First-principles data

Mn₄AuGeC₂ in P6̄m2 | r2SCAN | N(E_F): 0.44 per eV per atom
Mg₂CrPd₈ in C2/m | r2SCAN | N(E_F): 0.72 per eV per atom
Ca2AgSb in P4/mmm | r2SCAN+rVV10 | N(E_F): 0.26 per eV per atom
Ag₃SiS₄ in Pmn2₁ | r2SCAN | N(E_F): 0.69 per eV per atom
Ba₃Al₂Ge₂ in Immm | r2SCAN | N(E_F): 0.37 per eV per atom
YHf2P3 in P-3m1 | r2SCAN | N(E_F): 0.30 per eV per atom
Ti3NbAu2C2 in P3m1 | r2SCAN | N(E_F): 0.71 per eV per atom
YMg2Au4Al in R-3m | r2SCAN | N(E_F): 0.33 per eV per atom
Sr₈AgSn₂ in C2/m | r2SCAN | N(E_F): 0.36 per eV per atom
V4Ru4Rh5 in I4/m | r2SCAN | N(E_F): 0.81 per eV per atom
Zr₄RhAl in I422 | r2SCAN | N(E_F): 0.80 per eV per atom
ScAu₃Zn₂ in P3̄m1 | r2SCAN | N(E_F): 0.35 per eV per atom
La5Pb3S in P63/mcm | r2SCAN | N(E_F): 0.49 per eV per atom
ZnGa in C2/m | r2SCAN | N(E_F): 0.27 per eV per atom
FeAu₅ in P6̄2m | r2SCAN | N(E_F): 0.38 per eV per atom
Ir₂Cu₃Zn₃ in Pmmm | r2SCAN | N(E_F): 0.25 per eV per atom
Y3Cu4Si4 in Immm | r2SCAN | N(E_F): 0.42 per eV per atom
TiNb3In in C2/m | r2SCAN | N(E_F): 0.81 per eV per atom
Ni₂Zn₃ in P4/mmm | r2SCAN | N(E_F): 0.42 per eV per atom
La₄MgMn₃O₁₂ in P1̄ | r2SCAN+U | N(E_F): 0.068 per eV per atom
BaMgAu₂Sn in I4̄m2 | r2SCAN | N(E_F): 0.43 per eV per atom
Co6CuGa5 in Immm | r2SCAN | N(E_F): 0.37 per eV per atom
Ca2Ir4PtB4 in Fmmm | r2SCAN | N(E_F): 0.084 per eV per atom
La4PdSe2S in P2/m | r2SCAN+rVV10 | N(E_F): 0.58 per eV per atom